{"compound": "HfO2 in the tetragonal P42/nmc structure with Sr replacing 6.25% of the cations, charge-balanced by vacancies on 3.12% of the O sites", "system": "coherent with the (111) plane of the polar phase at -2% biaxial strain, in its own most stable orientation, one SQS supercell (Hf30Sr2O62)", "method": "r2SCAN+rVV10", "remark": "the tetragonal cell is distorted, and is tetragonal only on average", "ECN of Sr": 7.3, "mean bond length around Sr [Å]": 2.491, "ECN of Hf": 6.6, "mean bond length around Hf [Å]": 2.122, "ECN of O": 3.3, "mean bond length around O [Å]": 2.130}
{"compound": "polar orthorhombic (Pca21) ZrO2 with Sr on 3.12% of the cation sites and compensating vacancies on 1.56% of the O sites", "system": "clamped to the polar phase's (111) plane at +2% biaxial strain, in its own lowest orientation, one quasi-random Zr31SrO63 cell", "method": "r2SCAN+rVV10", "ECN of Sr": 6.3, "mean bond length around Sr [Å]": 2.457, "ECN of Zr": 6.5, "mean bond length around Zr [Å]": 2.150, "ECN of O": 3.3, "mean bond length around O [Å]": 2.152}
{"compound": "Ca-doped SrZrO3 perovskite (2 Ca replacing Sr per 8 f.u.)", "system": "single SQS, zero stress, space group P21/m", "method": "r2SCAN+rVV10", "remark": "not checked against measurements", "ECoN(Sr)": 7.5, "maximum deviation of strontium from its ideal crystallographic position [Å]": 0.23, "mean bond distance around Zr [Å]": 2.098, "minimum first-shell bond length R_min of Zr [Å]": 2.076, "ECoN(Zr)": 6, "maximum deviation of zirconium from its ideal crystallographic position [Å]": 0.04}
{"compound": "perovskite SrTiO3 with 3 Ba for Sr in 4 formula units", "system": "lowest arrangement found, (001) film at +2% biaxial strain, space group Pmm2", "method": "r2SCAN+rVV10", "remark": "not checked against measurements; for one orientation of the dopants", "ECoN(Sr)": 11.4, "maximum deviation of strontium from its ideal crystallographic position [Å]": 0.18, "mean bond distance around Ti [Å]": 1.938, "minimum first-shell bond length R_min of Ti [Å]": 1.851, "ECoN(Ti)": 5, "maximum deviation of titanium from its ideal crystallographic position [Å]": 0.22}
{"compound": "polar Pca2₁ phase of HfO2 with 3.12 cat.% Sr and compensating vacancies on 1.56% of O sites", "system": "coherent with the (001) plane of the polar phase at -1% biaxial strain, in its own most stable orientation, one SQS supercell (Hf31SrO63)", "method": "r2SCAN+rVV10", "ECN of Sr": 6.2, "mean bond length around Sr [Å]": 2.425, "ECN of Hf": 6.7, "mean bond length around Hf [Å]": 2.121, "ECN of O": 3.4, "mean bond length around O [Å]": 2.121}
{"compound": "O-deficient, Sr-doped monoclinic ZrO2 (P21/c), 6.25% of cation sites holding Sr and 3.12% of O sites empty for charge neutrality", "system": "coherent with the (001) plane of the polar phase at +2% biaxial strain, in its own most stable orientation, one SQS supercell (Zr30Sr2O62)", "method": "r2SCAN+rVV10", "remark": "the monoclinic phase is strongly distorted", "ECN of Sr": 5.7, "mean bond length around Sr [Å]": 2.398, "ECN of Zr": 6.4, "mean bond length around Zr [Å]": 2.135, "ECN of O": 3.3, "mean bond length around O [Å]": 2.142}
{"compound": "Sr-alloyed rock-salt MgO containing 1 Sr in place of Mg per 16 formula units", "system": "stress-free, space group Im-3m", "method": "r2SCAN+rVV10", "remark": "not checked against measurements", "ECoN(Sr)": 6, "maximum deviation of strontium from its ideal crystallographic position [Å]": 0.00, "maximum deviation of oxygen from its ideal crystallographic position [Å]": 0.17}
{"compound": "O-deficient, Sr-doped monoclinic HfO2 (P21/c), 6.25% of cation sites holding Sr and 3.12% of O sites empty for charge neutrality", "system": "zero stress, one Hf30Sr2O62 special quasirandom structure (SQS)", "method": "r2SCAN+rVV10", "ECN of Sr": 5.8, "mean bond length around Sr [Å]": 2.399, "ECN of Hf": 6.5, "mean bond length around Hf [Å]": 2.119, "ECN of O": 3.3, "mean bond length around O [Å]": 2.125}
{"compound": "polar Pca2₁ phase of Hf0.5Zr0.5O2 with 6.25 cat.% Sr and compensating vacancies on 3.12% of O sites", "system": "zero stress, one Hf15Zr15Sr2O62 special quasirandom structure (SQS)", "method": "r2SCAN+rVV10", "ECN of Sr": 6.2, "mean bond length around Sr [Å]": 2.453, "ECN of Hf": 6.6, "mean bond length around Hf [Å]": 2.126, "ECN of Zr": 6.4, "mean bond length around Zr [Å]": 2.138}
{"compound": "perovskite SrTiO3 with 2 La for Sr and 2 Sc for Ti in 8 formula units", "system": "one quasi-random cell, stress-free, space group Cc", "method": "r2SCAN+rVV10", "remark": "not checked against measurements", "ECoN(Sr)": 10.1, "maximum deviation of strontium from its ideal crystallographic position [Å]": 0.11, "mean bond distance around Ti [Å]": 1.948, "minimum first-shell bond length R_min of Ti [Å]": 1.885, "ECoN(Ti)": 5.7, "maximum deviation of titanium from its ideal crystallographic position [Å]": 0.13}
{"compound": "polar Pca2₁ phase of Hf0.5Zr0.5O2 with 3.12 cat.% Sr and compensating vacancies on 1.56% of O sites", "system": "(111) thin film under -2% biaxial strain, one quasirandom Zr16Hf15SrO63 supercell", "method": "r2SCAN+rVV10", "ECN of Sr": 6.3, "mean bond length around Sr [Å]": 2.426, "ECN of Hf": 6.7, "mean bond length around Hf [Å]": 2.114, "ECN of Zr": 6.7, "mean bond length around Zr [Å]": 2.130}
{"compound": "Hf0.25Zr0.75O2 in the tetragonal P42/nmc structure with Sr replacing 3.12% of the cations, charge-balanced by vacancies on 1.56% of the O sites", "system": "zero stress, one Zr24Hf7SrO63 special quasirandom structure (SQS)", "method": "r2SCAN+rVV10", "remark": "the tetragonal cell is distorted, and is tetragonal only on average", "ECN of Sr": 7.4, "mean bond length around Sr [Å]": 2.499, "ECN of Zr": 6.7, "mean bond length around Zr [Å]": 2.152, "ECN of Hf": 6.7, "mean bond length around Hf [Å]": 2.135}
{"compound": "Ba-doped SrTiO3 perovskite (1 Ba replacing Sr per 4 f.u.)", "system": "(001) film at +2% biaxial strain, space group Pmm2", "method": "r2SCAN+rVV10", "remark": "not checked against measurements; functionals give different space groups; for one orientation of the dopants", "ECoN(Sr)": 11.6, "maximum deviation of strontium from its ideal crystallographic position [Å]": 0.16, "mean bond distance around Ti [Å]": 1.941, "minimum first-shell bond length R_min of Ti [Å]": 1.864, "ECoN(Ti)": 5.3, "maximum deviation of titanium from its ideal crystallographic position [Å]": 0.19}
{"compound": "HfO2 in the tetragonal P42/nmc structure with Sr replacing 3.12% of the cations, charge-balanced by vacancies on 1.56% of the O sites", "system": "zero stress, one Hf31SrO63 special quasirandom structure (SQS)", "method": "r2SCAN+rVV10", "remark": "the tetragonal cell is distorted, and is tetragonal only on average", "ECN of Sr": 7.6, "mean bond length around Sr [Å]": 2.525, "ECN of Hf": 6.6, "mean bond length around Hf [Å]": 2.130, "ECN of O": 3.3, "mean bond length around O [Å]": 2.134}
{"compound": "Ca-doped SrTiO3 perovskite (3 Ca replacing Sr per 8 f.u.)", "system": "one quasi-random cell, stress-free, space group Pm", "method": "r2SCAN+rVV10", "remark": "not checked against measurements", "ECoN(Sr)": 10.2, "maximum deviation of strontium from its ideal crystallographic position [Å]": 0.12, "mean bond distance around Ti [Å]": 1.948, "minimum first-shell bond length R_min of Ti [Å]": 1.869, "ECoN(Ti)": 5.9, "maximum deviation of titanium from its ideal crystallographic position [Å]": 0.10}
{"compound": "ZrO2 in the tetragonal P42/nmc structure with Sr replacing 6.25% of the cations, charge-balanced by vacancies on 3.12% of the O sites", "system": "zero stress, one Zr30Sr2O62 special quasirandom structure (SQS)", "method": "r2SCAN+rVV10", "ECN of Sr": 7.8, "mean bond length around Sr [Å]": 2.461, "ECN of Zr": 6.7, "mean bond length around Zr [Å]": 2.156, "ECN of O": 3.4, "mean bond length around O [Å]": 2.165}